Q: What does PBEsol give for Ta4Co3Ir3Al6 in Fmm2, No. 42 (ordered Fmm2 structure with 75% unlike-atom pairs)?
A: The net moment is 0.07 μB/atom.

Task: estimate the HSE06 result for Ta6FeSb2 in P-62m, No. 189.
Answer: calculated band gap 0.00 eV